DFT results

Crystal, System, Functional, Remark, O-H stretching frequency in the harmonic approximation [1/cm], O–H bond distance [angstrom], Bader net charge on hydrogen [e]
interstitial H in amorphous InGaZnO4 (cooled at 270 K/ps), "charge -1, as a hydroxyl whose O is bonded to In at 2.15 Å, Zn at 2.27 Å, In at 2.28 Å, with the next O 2.14 Å from H", DFT-r2SCAN, a learned potential made the glass; this method's wavenumbers just missed their lab check, 3537, 0.977, 0.60
H_i in a-In-Zn-O (In:Zn = 5:1), "charge state q = +1, hydroxyl with r(O–In) = 2.10, 2.29, 2.38 Å and r(H···O) = 1.72 Å to the next O", DFT-r2SCAN, a learned potential made the glass; this method's wavenumbers just missed their lab check, 3006, 1.002, 0.61
H_i in a-Ga-Zn-O (Ga:Zn = 1:1), "q = -1, O–H group with O–Zn = 1.96, 2.08 Å and H···O = 2.04 Å to the next O", DFT-r2SCAN, a learned potential made the glass; this method's wavenumbers just missed their lab check, 3629, 0.970, 0.60
interstitial hydrogen in amorphous In2O3, "charge state q = +1, hydroxyl with r(O–In) = 2.23, 2.32, 2.33 Å and r(H···O) = 2.29 Å to the next O", DFT-r2SCAN, a learned potential made the glass; this method's wavenumbers just missed their lab check, 3672, 0.970, 0.56
interstitial H in amorphous In-Ga-Zn oxide (In:Ga:Zn = 2:1:3), "charge +1, as a hydroxyl whose O is bonded to Zn at 1.99 Å, Zn at 2.13 Å, Zn at 2.16 Å, with the next O 1.83 Å from H", DFT-r2SCAN, a learned potential made the glass; this method's wavenumbers just missed their lab check, 3308, 0.987, 0.59
interstitial H in a non-crystalline In-Ga-Zn mixed oxide (In:Ga:Zn = 3:2:1 by moles of metal), "charge state q = -1, hydroxyl with r(O–In) = 2.17, 2.19, 2.34 Å and r(H···O) = 1.71 Å to the next O", DFT-r2SCAN, a learned potential made the glass; this method's wavenumbers just missed their lab check, 3143, 0.992, 0.60
interstitial H in amorphous Ga-Zn oxide (Ga:Zn = 5:1), "charge +1, as a hydroxyl whose O is bonded to Ga at 1.87 Å, Ga at 1.96 Å, with the next O 1.72 Å from H", DFT-r2SCAN, a learned potential made the glass; this method's wavenumbers just missed their lab check, 3291, 0.984, 0.62
interstitial H in amorphous Ga-Zn oxide (Ga:Zn = 1:2), "charge +1, as a hydroxyl whose O is bonded to Zn at 2.00 Å, Zn at 2.05 Å, Zn at 2.34 Å, with the next O 1.87 Å from H", DFT-r2SCAN, a learned potential made the glass; this method's wavenumbers just missed their lab check, 3425, 0.981, 0.60
interstitial H in a non-crystalline In-Ga-Zn mixed oxide (In:Ga:Zn = 3:1:1 by moles of metal), "charge state q = -1, hydroxyl with r(O–In) = 2.23, 2.31, 2.32 Å and r(H···O) = 1.73 Å to the next O", DFT-r2SCAN, a learned potential made the glass; this method's wavenumbers just missed their lab check, 3359, 0.981, 0.59
interstitial H in amorphous In-Ga-Zn oxide (In:Ga:Zn = 5:1:3), "charge -1, as a hydroxyl whose O is bonded to Zn at 2.04 Å, In at 2.13 Å, In at 2.47 Å, with the next O 1.72 Å from H", DFT-r2SCAN, a learned potential made the glass; this method's wavenumbers just missed their lab check, 3332, 0.985, 0.60
interstitial H in amorphous In-Ga-Zn oxide (In:Ga:Zn = 2:1:2), "charge +1, as a hydroxyl whose O is bonded to In at 2.08 Å, In at 2.15 Å, with the next O 1.74 Å from H", DFT-r2SCAN, a learned potential made the glass; this method's wavenumbers just missed their lab check, 3320, 0.985, 0.61